Computed values

According to PBEsol, Ti$_{V}$ in tetragonal K$_3$VO$_8$ (I$\bar{4}$2m, #121) (1 in 4) has a net spin moment of the cell of 1 μB and a largest spin moment on one atom of 0.103 μB.
At the PBEsol level, Cl$_{S}$ in orthorhombic MnS (Cmc2$_1$, #36) (1 in 16) (remark: doubtful) shows a net spin moment of the cell of 0.167 μB and a largest spin moment on one atom of 3.841 μB.
At the MN12-SX level, v$_{Cr}^{0}$ in cubic CrAl (Fd$\bar{3}$m, #227) (32-atom cell) (remark: doubtful) shows a net spin moment of the cell of 6 μB.
At the r²SCAN level, Pb$_{In}$ in orthorhombic AgInTe$_2$ (Pna2$_1$, #33) (1 in 8) shows a net spin moment of the cell of 0.965 μB and a largest spin moment on one atom of 0.134 μB.